Compound & Case & Method & D(E) averaged from about 0.2 eV below to about 0.2 eV above E$_{F}$ [states/eV per atom] \\
\hline
nickel monosulfide (NiS) & film, in (001) orientation,, about 14 Å thick, with Te for the outermost S & DFT (LDA) & 0.700 \\